First-principles data

adlayer of dmbd on Ru(10-15), 1.35 nm² cell, dmbd: 2,3-dimethylbutadiene
functional: optB88-vdW//rev-vdW-DF2
remark: not checked against measurements
mean energy of adsorption per adsorbed species at 0.7 nm⁻² (more negative = stronger binding, zero = unbound): -3.10 eV
mean energy of adsorption per adsorbed species at 1.5 nm⁻² (more negative = stronger binding, zero = unbound): -2.98 eV
mean energy of adsorption per adsorbed species at 2.2 nm⁻² (more negative = stronger binding, zero = unbound): -2.50 eV
mean energy of adsorption per adsorbed species at 3.0 nm⁻² (more negative = stronger binding, zero = unbound): -2.22 eV

1,5-cyclooctadiene adsorbed as an adlayer on Ir(211), 1.82 nm² cell, cod: 1,5-cyclooctadiene
functional: rev-vdW-DF2
remark: not checked against measurements
mean energy of adsorption per adsorbed species at 0.5 nm⁻² (more negative = stronger binding, zero = unbound): -3.28 eV
mean energy of adsorption per adsorbed species at 1.1 nm⁻² (more negative = stronger binding, zero = unbound): -3.25 eV
mean energy of adsorption per adsorbed species at 1.6 nm⁻² (more negative = stronger binding, zero = unbound): -3.01 eV
mean energy of adsorption per adsorbed species at 2.2 nm⁻² (more negative = stronger binding, zero = unbound): -2.85 eV
mean energy of adsorption per adsorbed species at 2.7 nm⁻² (more negative = stronger binding, zero = unbound): -2.36 eV
mean energy of adsorption per adsorbed species at 3.3 nm⁻² (more negative = stronger binding, zero = unbound): -2.03 eV

1,5-cyclooctadiene adsorbed as an adlayer on Rh(111), 1.01 nm² cell, cod: 1,5-cyclooctadiene
functional: rev-vdW-DF2
remark: not checked against measurements
mean energy of adsorption per adsorbed species at 1.0 nm⁻² (more negative = stronger binding, zero = unbound): -2.06 eV
mean energy of adsorption per adsorbed species at 2.0 nm⁻² (more negative = stronger binding, zero = unbound): -1.73 eV
mean energy of adsorption per adsorbed species at 3.0 nm⁻² (more negative = stronger binding, zero = unbound): -1.62 eV